Calculations on B at an interstitial site of the Σ5 (310)[001] symmetrical tilt boundary in CsCl-structured RuAl (one impurity atom per 0.84 nm²) with PBEsol (remark: not checked against measurements) yield a Rice-Wang strengthening energy per solute atom (positive = strengthening, negative = embrittling), solute in its most stable site on either fracture surface of 0.08 eV.
With RPBE, we obtain for O at the (10-12)[1-210] symmetric tilt grain boundary of hcp Ru (one impurity atom per 0.69 nm²) (remark: only its sign in r2SCAN was checked against measurements) a Rice-Wang strengthening energy per solute atom (positive = strengthening, negative = embrittling), solute in its most stable site on either fracture surface of -3.36 eV.
Calculations on Cd at the Σ7 (321)[-111] symmetric tilt grain boundary in fcc Al (one solute atom per 1.19 nm²) with PBEsol (remark: only its sign in r2SCAN was checked against measurements) yield a change in Griffith work of interfacial separation per solute atom (Rice-Wang, negative if embrittling), solute kept at the site where cleavage finds it of -0.16 eV.
Calculations on an interstitial N atom at the 3C-SiC(111)/tetragonal WSi2(110) coincidence interface with Si termination on the SiC side (solute coverage 1 atom per 0.71 nm², 4:9 coincidence cell, 0.2° rotation, SiC strained -1.7% and -2.5%) with r²SCAN (remark: this method missed its lab check; an idealized interface, with no sites tried inside the SiC; includes a transfer of charge that parted faces wouldn't have) yield a Rice-Wang change in cleavage work per impurity atom (negative when embrittling), impurity left on the SiC side of the cleaved interface of -0.52 eV and a ΔW_sep/A, solute on the SiC fracture surface of -0.12 J m-2.
With r²SCAN, we obtain for Cl on the Si site at the (114)[1-10] symmetric tilt grain boundary in C11b MoSi2 (one impurity atom per 0.81 nm²) (remark: not checked against measurements; the host has moments that may be an artifact; the fracture surfaces are metastable) a change in Griffith work of interfacial separation per solute atom (Rice-Wang, negative if embrittling), solute kept at the site where cleavage finds it of -2.64 eV, a change in work of separation per unit area (solute left in its as-cleaved position) of -0.52 J m-2 and a ΔE_seg,surf vs substitutional site in bulk MoSi2, as-cleaved solute position, negative if bound of -4.71 eV.
Calculations on interfacial O in the Ir(111)/Al2O3(0001) coincidence interface (alpha polymorph of Al2O3, Al-terminated) (solute coverage 1 atom per 0.77 nm², 3:1 coincidence cell, 30° rotation, Al2O3 strained -1.1% and -1.1%) with r²SCAN (remark: this method missed its lab check; an idealized interface, with no sites tried inside the Al2O3; the cell's two interfaces act on each other across the thin layer) yield a Rice-Wang change in cleavage work per impurity atom (negative when embrittling), impurity left on the Al2O3 side of the cleaved interface of 0.76 eV and a ΔW_sep/A, solute on the Al2O3 fracture surface of 0.16 J m-2.
With PBEsol, we obtain for Rh (fcc) sigma-3 (111)[1-10] symmetric tilt grain boundary containing F (one impurity atom per 0.75 nm²) (remark: only its sign in r2SCAN was checked against measurements) a change in Griffith work of interfacial separation per solute atom (Rice-Wang, negative if embrittling), solute kept at the site where cleavage finds it of -2.68 eV.
Calculations on Cu at the bcc Mo Σ9 (114)[1-10] symmetric tilt GB (one impurity atom per 0.84 nm²) with r²SCAN (remark: only its sign was checked against measurements) yield a Rice-Wang strengthening energy per solute atom (positive = strengthening, negative = embrittling), solute in its most stable site on either fracture surface of -0.59 eV and a ΔW_sep (solute at its lowest-energy fracture-surface site) of -0.11 J m-2.
With RPBE, we obtain for Bi segregant at the N-terminated Cu(111)/WC-type TaN(0001) coincidence interface (solute coverage 1 atom per 0.66 nm², 4:3 coincidence cell, 30° rotation, TaN strained -0.6% and -0.6%) (remark: the same calculation in r2SCAN missed its lab check; an idealized interface, with no sites tried inside the TaN; the fracture surfaces are metastable) a Rice-Wang change in cleavage work per impurity atom (negative when embrittling), impurity left on the TaN side of the cleaved interface of -2.03 eV.
Calculations on P on Al sites at the (211) twin boundary in θ-CuAl2 (one impurity atom per 0.74 nm²) with r²SCAN (remark: not checked against measurements; a lower, rearranged form isn't counted) yield a change in Griffith work of interfacial separation per solute atom (Rice-Wang, negative if embrittling), solute kept at the site where cleavage finds it of -0.25 eV, a change in work of separation per unit area (solute left in its as-cleaved position) of -0.05 J m-2 and a ΔE_seg,surf vs substitutional site in bulk CuAl2, as-cleaved solute position, negative if bound of -0.58 eV.
With r²SCAN, we obtain for Au segregant at the coincidence interface between Cu(111) and β-Si3N4(0001) (solute coverage 1 atom per 0.50 nm², 9:1 coincidence cell, 0° rotation, Si3N4 strained -0.3% and -0.3%) (remark: this method missed its lab check; an idealized interface, with no sites tried inside the Si3N4; may not be fully relaxed; the conductor would break within itself first; the fracture surfaces are metastable) a free-surface minus interface segregation energy per solute atom (Rice-Wang, negative = embrittling), with the solute on the Cu fracture surface of -0.56 eV and a change in work of separation per area for cleavage that leaves the solute on copper of -0.18 J m-2.
Calculations on boron at the coincidence interface joining Ru(0001) to β-Si3N4(0001) (solute coverage 1 atom per 1.58 nm², 25:3 coincidence cell, 30° rotation, Si3N4 strained 2.6% and 2.6%) with RPBE (remark: the same calculation in r2SCAN missed its lab check; an idealized interface, with no sites tried inside the Si3N4; includes a transfer of charge that parted faces wouldn't have) yield a Rice-Wang change in cleavage work per impurity atom (negative when embrittling), impurity left on the Si3N4 side of the cleaved interface of 1.26 eV.